Calculated properties

r²SCAN + spin-orbit coupling run on PbZn₂Cs₄Ge (#38) finished: spin splitting of the valence band = 12 meV, k-linear spin-splitting coefficient of the valence band = 0.29 eV Å, conduction-band spin splitting Δ_c = 0.00 meV, linear spin-splitting coefficient of the conduction band = 0.07 eV Å
r²SCAN + spin-orbit coupling run on Ag2CdZn3Ga2S8 (P1) finished: spin splitting of the valence band = 1 meV, conduction-band spin splitting Δ_c = 0.00 meV
r²SCAN + spin-orbit coupling run on KNa2P (Pmmn) finished: spin splitting of the valence band = 0.00 meV, k-linear spin-splitting coefficient of the valence band = 0.00 eV Å, conduction-band spin splitting Δ_c = 0.00 meV, linear spin-splitting coefficient of the conduction band = 0.00 eV Å
r²SCAN + spin-orbit coupling run on BaMg₂As₂O₈ (#148) finished: spin splitting of the valence band = 0.00 meV, k-linear spin-splitting coefficient of the valence band = 0.00 eV Å, conduction-band spin splitting Δ_c = 0.00 meV, linear spin-splitting coefficient of the conduction band = 0.00 eV Å
r²SCAN + spin-orbit coupling run on C₆H₅AgN₂O₂S (#19) finished: spin splitting of the valence band = 26 meV, conduction-band spin splitting Δ_c = 0.00 meV
r²SCAN + spin-orbit coupling run on Sc₃O₇P (#160) finished: spin splitting of the valence band = 3 meV, conduction-band spin splitting Δ_c = 0.00 meV
r²SCAN + spin-orbit coupling run on KTeF₅ (potassium pentafluorotellurate(IV)) (#57) finished: spin splitting of the valence band = 0.00 meV, k-linear spin-splitting coefficient of the valence band = 0.00 eV Å, conduction-band spin splitting Δ_c = 0.00 meV, linear spin-splitting coefficient of the conduction band = 0.00 eV Å
r²SCAN + spin-orbit coupling run on Ba3TiNb4O15 (P4bm) finished: spin splitting of the valence band = 0.00 meV, conduction-band spin splitting Δ_c = 0.00 meV
r²SCAN + spin-orbit coupling run on ScAg₂NaBr₆ (#146) finished: spin splitting of the valence band = 15 meV, conduction-band spin splitting Δ_c = 0.00 meV
r²SCAN + spin-orbit coupling run on PdCdNa₂F₆ (#14) finished: spin splitting of the valence band = 0.00 meV, k-linear spin-splitting coefficient of the valence band = 0.00 eV Å, conduction-band spin splitting Δ_c = 0.00 meV, linear spin-splitting coefficient of the conduction band = 0.00 eV Å
r²SCAN + spin-orbit coupling run on FrBaNbS4 (P21/m) finished: spin splitting of the valence band = 0.00 meV, k-linear spin-splitting coefficient of the valence band = 0.00 eV Å, conduction-band spin splitting Δ_c = 0.00 meV, linear spin-splitting coefficient of the conduction band = 0.00 eV Å
r²SCAN + spin-orbit coupling run on SnBa₃TeS₄ (#63) finished: spin splitting of the valence band = 0.00 meV, k-linear spin-splitting coefficient of the valence band = 0.00 eV Å, conduction-band spin splitting Δ_c = 0.00 meV, linear spin-splitting coefficient of the conduction band = 0.00 eV Å
r²SCAN + spin-orbit coupling run on C5H16NO5P (P-1) finished: spin splitting of the valence band = 0.00 meV, k-linear spin-splitting coefficient of the valence band = 0.00 eV Å, conduction-band spin splitting Δ_c = 0.00 meV, linear spin-splitting coefficient of the conduction band = 0.00 eV Å
r²SCAN + spin-orbit coupling run on NH4N2SO2F5 (P21/m) finished: spin splitting of the valence band = 0.00 meV, k-linear spin-splitting coefficient of the valence band = 0.00 eV Å, conduction-band spin splitting Δ_c = 0.00 meV, linear spin-splitting coefficient of the conduction band = 0.00 eV Å
r²SCAN + spin-orbit coupling run on NH₃SO₃ (#61) finished: spin splitting of the valence band = 0.00 meV, k-linear spin-splitting coefficient of the valence band = 0.00 eV Å, conduction-band spin splitting Δ_c = 0.00 meV, linear spin-splitting coefficient of the conduction band = 0.00 eV Å
r²SCAN + spin-orbit coupling run on Sr₃WO₆ (tristrontium tungstate) (#14) finished: spin splitting of the valence band = 0.00 meV, k-linear spin-splitting coefficient of the valence band = 0.00 eV Å, conduction-band spin splitting Δ_c = 0.00 meV, linear spin-splitting coefficient of the conduction band = 0.00 eV Å
r²SCAN + spin-orbit coupling run on CaZn2Cl6 (C2/m) finished: spin splitting of the valence band = 0.00 meV, k-linear spin-splitting coefficient of the valence band = 0.00 eV Å, conduction-band spin splitting Δ_c = 0.00 meV, linear spin-splitting coefficient of the conduction band = 0.00 eV Å
r²SCAN + spin-orbit coupling run on SnYF₇ (#4) finished: spin splitting of the valence band = 1 meV, conduction-band spin splitting Δ_c = 0.00 meV
r²SCAN + spin-orbit coupling run on SnCdCa₂Cl₈ (#10) finished: spin splitting of the valence band = 0.00 meV, k-linear spin-splitting coefficient of the valence band = 0.00 eV Å, conduction-band spin splitting Δ_c = 0.00 meV, linear spin-splitting coefficient of the conduction band = 0.00 eV Å
r²SCAN + spin-orbit coupling run on C4H9NO3 (P212121) finished: spin splitting of the valence band = 0.00 meV, conduction-band spin splitting Δ_c = 0.00 meV
r²SCAN + spin-orbit coupling run on C₁₀H₈Br₂CdN₂ (#50) finished: spin splitting of the valence band = 0.00 meV, k-linear spin-splitting coefficient of the valence band = 0.00 eV Å, conduction-band spin splitting Δ_c = 0.00 meV, linear spin-splitting coefficient of the conduction band = 0.00 eV Å
r²SCAN + spin-orbit coupling run on YI2F (Immm) finished: spin splitting of the valence band = 0.00 meV, k-linear spin-splitting coefficient of the valence band = 0.00 eV Å, conduction-band spin splitting Δ_c = 0.00 meV, linear spin-splitting coefficient of the conduction band = 0.00 eV Å
r²SCAN + spin-orbit coupling run on C₁₃H₁₂O₃ (#4) finished: spin splitting of the valence band = 0.00 meV, conduction-band spin splitting Δ_c = 0.00 meV
r²SCAN + spin-orbit coupling run on MoBi₆O₁₂ (#148) finished: spin splitting of the valence band = 0.00 meV, k-linear spin-splitting coefficient of the valence band = 0.00 eV Å, conduction-band spin splitting Δ_c = 0.00 meV, linear spin-splitting coefficient of the conduction band = 0.00 eV Å